Calculated properties

Within r2SCAN, Ca3MnN4 [Pnma] is found to have an electronic density of states at the Fermi level N(EF) of 0.27 per eV per atom.
NiAuZn2 [P4/mmm] was studied in r2SCAN, where its electronic density of states at the Fermi level N(EF) equals 0.38 per eV per atom.